{"compound": "ZnInGaO4", "space_group": "R3m", "system": "La on Zn's site, ordered model, charge +1, no free-carrier scattering, 1e20 defects/cm³, averaged over directions", "method": "PBEsol (partly with r2SCAN force constants) + T-matrix and Boltzmann transport", "remark": "the same calculation in r2SCAN missed its lab check on dopants that give free carriers; the defect's scattering is probably a little low; the real, disordered material conducts heat much less well", "lattice thermal conductivity κL at 300 K for a boundary mean free path of 20 nm [W m⁻¹ K⁻¹]": 4.52, "lattice thermal conductivity κL at 300 K for a boundary mean free path of 100 nm [W m⁻¹ K⁻¹]": 6.78, "lattice thermal conductivity κL at 300 K for a boundary mean free path of 1000 nm [W m⁻¹ K⁻¹]": 9.75}
{"compound": "diamond-cubic Ge", "system": "Bi_Ge, 1E20 defects/cc, defect charge +1, free-carrier scattering off", "method": "HSE06 (partly with r2SCAN force constants) + T-matrix and Boltzmann transport", "remark": "the same calculation in r2SCAN missed its lab check on dopants that give free carriers", "phonon thermal conductivity at 300 K with the defect's mass mismatch but unchanged force constants [W m⁻¹ K⁻¹]": 41.6, "phonon thermal conductivity at 300 K with defect-induced force-constant changes but no mass difference [W m⁻¹ K⁻¹]": 58.0}
{"compound": "wurtzite InN", "space_group": "P63mc", "system": "Sb on In's site, charge +2, no free-carrier scattering, 1e20 defects/cm³, averaged over directions", "method": "r2SCAN + T-matrix and Boltzmann transport", "remark": "this method missed its lab check on dopants that give free carriers; the defect's scattering is probably a little low", "phonon thermal conductivity at 300 K with defect-induced force-constant changes but no mass difference [W m⁻¹ K⁻¹]": 77.8}
{"compound": "wurtzite AlN", "space_group": "P6₃mc", "system": "C_Al, charge state +1, free-carrier scattering neglected, defect concentration 1 × 10²⁰ cm⁻³, directionally averaged", "method": "PBEsol (partly with r2SCAN force constants) + T-matrix and Boltzmann transport", "remark": "the same calculation in r2SCAN missed its lab check on dopants that give free carriers; the defect's scattering is probably a little low", "phonon thermal conductivity at 300 K with defect-induced force-constant changes but no mass difference [W m⁻¹ K⁻¹]": 223}
{"compound": "4H-SiC", "system": "F_C, 4H stacking, hexagonal C position, Q = +1, F relaxed off-centre, free-carrier scattering not included, N_def = 1·10²⁰ cm⁻³, orientation-averaged", "method": "HSE06 (partly with r2SCAN force constants) + T-matrix and Boltzmann transport", "remark": "the same calculation in r2SCAN missed its lab check on dopants that give free carriers; the defect's scattering is probably a little low; from a small supercell, whose images affect the defect strongly", "lattice thermal conductivity κL at 300 K for a boundary mean free path of 20 nm [W m⁻¹ K⁻¹]": 24.8, "lattice thermal conductivity κL at 300 K for a boundary mean free path of 100 nm [W m⁻¹ K⁻¹]": 49.6, "lattice thermal conductivity κL at 300 K for a boundary mean free path of 1000 nm [W m⁻¹ K⁻¹]": 79.4}
{"compound": "c-BN", "system": "P_B, charge state +1, 1 unpaired electron, free-carrier scattering neglected, defect concentration 1 × 10²⁰ cm⁻³", "method": "HSE06 (partly with r2SCAN force constants) + T-matrix and Boltzmann transport", "remark": "the same calculation in r2SCAN missed its lab check on dopants that give free carriers; leaves out scattering by the defect's spin or reorientation", "phonon thermal conductivity at 300 K with the defect's mass mismatch but unchanged force constants [W m⁻¹ K⁻¹]": 539}
{"compound": "cubic InP", "space_group": "F4̄3m", "system": "F_P, neutral charge state, relaxed off-site F, interstitial-vacancy-like configuration", "method": "r2SCAN + T-matrix and Boltzmann transport", "remark": "this method missed its lab check; rough, as an atom is too loosely held to be harmonic", "κph (T = 300 K, n_def = 1 × 10¹⁷ cm⁻³) [W m⁻¹ K⁻¹]": 63.0, "κL at 300 K with 1 × 10¹⁸ defects/cm³ [W m⁻¹ K⁻¹]": 55.3, "κ_lat(300 K) at a defect concentration of 1×10¹⁹ cm⁻³ [W m⁻¹ K⁻¹]": 34.4, "lattice thermal conductivity at 300 K for a defect concentration of 1 × 10²⁰ cm⁻³ [W m⁻¹ K⁻¹]": 14.9}
{"compound": "C", "space_group": "Fd-3m", "system": "interstitial Mg, charge +2, no free-carrier scattering", "method": "HSE06 (partly with r2SCAN force constants) + T-matrix and Boltzmann transport", "remark": "the same calculation in r2SCAN missed its lab check on dopants that give free carriers; from a small supercell, whose images affect the defect strongly", "κph (T = 300 K, n_def = 1 × 10¹⁷ cm⁻³) [W m⁻¹ K⁻¹]": 2590, "κL at 300 K with 1 × 10¹⁸ defects/cm³ [W m⁻¹ K⁻¹]": 2410, "κ_lat(300 K) at a defect concentration of 1×10¹⁹ cm⁻³ [W m⁻¹ K⁻¹]": 1580, "lattice thermal conductivity at 300 K for a defect concentration of 1 × 10²⁰ cm⁻³ [W m⁻¹ K⁻¹]": 674, "kL (300 K, defect conc. 1e21 cm⁻³) [W m⁻¹ K⁻¹]": 260}
{"compound": "zinc-blende GaP", "space_group": "F-43m", "system": "B on P's site, charge -2, no free-carrier scattering, 1e20 defects/cm³", "method": "HSE06 (partly with r2SCAN force constants) + T-matrix and Boltzmann transport", "remark": "the same calculation in r2SCAN missed its lab check on dopants that give free carriers; the defect's scattering is probably a little low", "phonon thermal conductivity at 300 K with defect-induced force-constant changes but no mass difference [W m⁻¹ K⁻¹]": 84.4}
{"compound": "α-Al2O3", "space_group": "R-3c", "system": "interstitial As, charge +3, no free-carrier scattering, 1e20 defects/cm³, averaged over directions", "method": "PBEsol (partly with r2SCAN force constants) + T-matrix and Boltzmann transport", "remark": "the same calculation in r2SCAN missed its lab check on dopants that give free carriers; the defect's scattering is probably a little low", "lattice thermal conductivity κL at 300 K for a boundary mean free path of 20 nm [W m⁻¹ K⁻¹]": 8.92, "lattice thermal conductivity κL at 300 K for a boundary mean free path of 100 nm [W m⁻¹ K⁻¹]": 13.3, "lattice thermal conductivity κL at 300 K for a boundary mean free path of 1000 nm [W m⁻¹ K⁻¹]": 19.6}
{"compound": "cubic BAs", "space_group": "F-43m", "system": "Fe on B's site, neutral, 1 unpaired electron, 1e20 defects/cm³", "method": "PBEsol (partly with r2SCAN force constants) + T-matrix and Boltzmann transport", "remark": "the same calculation in r2SCAN missed its lab check; leaves out scattering by the defect's spin or reorientation; rough, as its spin state depends on the k-points", "phonon thermal conductivity at 300 K with the defect's mass mismatch but unchanged force constants [W m⁻¹ K⁻¹]": 323, "phonon thermal conductivity at 300 K with defect-induced force-constant changes but no mass difference [W m⁻¹ K⁻¹]": 90.3}
{"compound": "bixbyite In2O3", "space_group": "Ia-3", "system": "Ga on In's site, S6-symmetric In site, neutral, 1e20 defects/cm³", "method": "r2SCAN + T-matrix and Boltzmann transport", "remark": "this method missed its lab check", "lattice thermal conductivity κL at 300 K for a boundary mean free path of 20 nm [W m⁻¹ K⁻¹]": 3.71, "lattice thermal conductivity κL at 300 K for a boundary mean free path of 100 nm [W m⁻¹ K⁻¹]": 6.22, "lattice thermal conductivity κL at 300 K for a boundary mean free path of 1000 nm [W m⁻¹ K⁻¹]": 10.5}
{"compound": "cubic GaAs", "system": "Sb_Ga, 1E20 defects/cc, defect charge +2, free-carrier scattering off", "method": "PBEsol (partly with r2SCAN force constants) + T-matrix and Boltzmann transport", "remark": "the same calculation in r2SCAN missed its lab check on dopants that give free carriers; the defect's scattering is probably a little low; the change in the bonds probably reaches beyond the atoms calculated; from a small supercell, whose images affect the defect strongly", "phonon thermal conductivity at 300 K with defect-induced force-constant changes but no mass difference [W m⁻¹ K⁻¹]": 31.1}
{"compound": "rocksalt MgO", "system": "Au_Mg, defect conc. 1E20/cm3, q = +1, 2 unpaired e⁻, excl. free-carrier scattering", "method": "PBEsol (partly with r2SCAN force constants) + T-matrix and Boltzmann transport", "remark": "the same calculation in r2SCAN missed its lab check on dopants that give free carriers; the defect's scattering is probably a little low; leaves out scattering by the defect's spin or reorientation", "phonon thermal conductivity at 300 K with defect-induced force-constant changes but no mass difference [W m⁻¹ K⁻¹]": 48.2}
{"compound": "alpha-GaN", "system": "F_N, charge state 0, off-center F resembling a vacancy-interstitial pair, defect density 1e20 cm⁻³, directional average", "method": "PBEsol (partly with r2SCAN force constants) + T-matrix and Boltzmann transport", "remark": "the same calculation in r2SCAN missed its lab check", "lattice thermal conductivity κL at 300 K for a boundary mean free path of 20 nm [W m⁻¹ K⁻¹]": 15.3, "lattice thermal conductivity κL at 300 K for a boundary mean free path of 100 nm [W m⁻¹ K⁻¹]": 30.6, "lattice thermal conductivity κL at 300 K for a boundary mean free path of 1000 nm [W m⁻¹ K⁻¹]": 47.1}
{"compound": "wurtzite BeO", "system": "Liᵢ, charge state +1, free-carrier scattering neglected, directionally averaged", "method": "HSE06 (partly with r2SCAN force constants) + T-matrix and Boltzmann transport", "remark": "the same calculation in r2SCAN missed its lab check on dopants that give free carriers; the defect's scattering is probably a little low", "κph (T = 300 K, n_def = 1 × 10¹⁷ cm⁻³) [W m⁻¹ K⁻¹]": 382, "κL at 300 K with 1 × 10¹⁸ defects/cm³ [W m⁻¹ K⁻¹]": 379, "κ_lat(300 K) at a defect concentration of 1×10¹⁹ cm⁻³ [W m⁻¹ K⁻¹]": 356, "lattice thermal conductivity at 300 K for a defect concentration of 1 × 10²⁰ cm⁻³ [W m⁻¹ K⁻¹]": 255, "kL (300 K, defect conc. 1e21 cm⁻³) [W m⁻¹ K⁻¹]": 135}
{"compound": "zincblende Ge₀.₅Si₀.₅", "space_group": "F4̄3m", "system": "Re_Ge, ordered model, q = -1, n_def = 1×10²⁰ cm⁻³, without phonon-carrier scattering", "method": "PBEsol (partly with r2SCAN force constants) + T-matrix and Boltzmann transport", "remark": "the same calculation in r2SCAN missed its lab check on dopants that give free carriers; the real, disordered material conducts heat much less well", "lattice thermal conductivity κL at 300 K for a boundary mean free path of 20 nm [W m⁻¹ K⁻¹]": 7.22, "lattice thermal conductivity κL at 300 K for a boundary mean free path of 100 nm [W m⁻¹ K⁻¹]": 14.4, "lattice thermal conductivity κL at 300 K for a boundary mean free path of 1000 nm [W m⁻¹ K⁻¹]": 24.6}
{"compound": "beta-Ga2O3", "space_group": "C2/m", "system": "Ca on Ga's site, octahedral Ga site, charge -1, no free-carrier scattering, 1e20 defects/cm³, averaged over directions", "method": "r2SCAN + T-matrix and Boltzmann transport", "remark": "this method missed its lab check on dopants that give free carriers; the defect's scattering is probably a little low", "lattice thermal conductivity κL at 300 K for a boundary mean free path of 20 nm [W m⁻¹ K⁻¹]": 5.63, "lattice thermal conductivity κL at 300 K for a boundary mean free path of 100 nm [W m⁻¹ K⁻¹]": 9.02, "lattice thermal conductivity κL at 300 K for a boundary mean free path of 1000 nm [W m⁻¹ K⁻¹]": 13.6}
{"compound": "monoclinic HfO₂", "system": "La_Hf, charge state -1, free-carrier scattering neglected, directionally averaged", "method": "HSE06 (partly with r2SCAN force constants) + T-matrix and Boltzmann transport", "remark": "the same calculation in r2SCAN missed its lab check on dopants that give free carriers; the defect's scattering is probably a little low; the host's anharmonic force constants fit less well than usual", "κph (T = 300 K, n_def = 1 × 10¹⁷ cm⁻³) [W m⁻¹ K⁻¹]": 13.1, "κL at 300 K with 1 × 10¹⁸ defects/cm³ [W m⁻¹ K⁻¹]": 13.0, "κ_lat(300 K) at a defect concentration of 1×10¹⁹ cm⁻³ [W m⁻¹ K⁻¹]": 12.8, "lattice thermal conductivity at 300 K for a defect concentration of 1 × 10²⁰ cm⁻³ [W m⁻¹ K⁻¹]": 10.9, "kL (300 K, defect conc. 1e21 cm⁻³) [W m⁻¹ K⁻¹]": 6.06}
{"compound": "wurtzite ZnO", "space_group": "P63mc", "system": "Ni on Zn's site, charge +1, 3 unpaired electrons, no free-carrier scattering, 1e20 defects/cm³", "method": "PBEsol (partly with r2SCAN force constants) + T-matrix and Boltzmann transport", "remark": "the same calculation in r2SCAN missed its lab check on dopants that give free carriers; the defect's scattering is probably a little low; leaves out scattering by the defect's spin or reorientation", "κL (⊥ c, 300 K) [W m⁻¹ K⁻¹]": 41.9, "lattice thermal conductivity along the c axis at 300 K [W m⁻¹ K⁻¹]": 45.4}
{"compound": "diamond cubic Si", "space_group": "Fd-3m", "system": "Ir on Si's site, neutral, 1 unpaired electron", "method": "HSE06 (partly with r2SCAN force constants) + T-matrix and Boltzmann transport", "remark": "the same calculation in r2SCAN missed its lab check; leaves out scattering by the defect's spin or reorientation; rough, as its electronic state depends on the k-points", "κph (T = 300 K, n_def = 1 × 10¹⁷ cm⁻³) [W m⁻¹ K⁻¹]": 169, "κL at 300 K with 1 × 10¹⁸ defects/cm³ [W m⁻¹ K⁻¹]": 150, "κ_lat(300 K) at a defect concentration of 1×10¹⁹ cm⁻³ [W m⁻¹ K⁻¹]": 104, "lattice thermal conductivity at 300 K for a defect concentration of 1 × 10²⁰ cm⁻³ [W m⁻¹ K⁻¹]": 44.4}